First-principles data

With PBEsol on HSE06 geometries, we obtain for Te on O's site in beta-Ga2O3 (C2/m) (charge +1, spin 1/2, on the O site with 3 Ga at a mean 1.91 Å, about Cs symmetry, nucleus: Te with 4 Ga at 2.51 to 3.11 Å and 2 O at 2.74 Å, part of the defect and with the most spin) (remark: this charge is never the stable one; the isotropic part lacks core polarization; in a test radical the isotropic part was over 25% off the all-electron value) a ¹²⁵Te isotropic hyperfine coupling constant A_iso of -488 MHz and an anisotropic ¹²⁵Te hyperfine constant b (A∥ = a + 2b) of -719 MHz.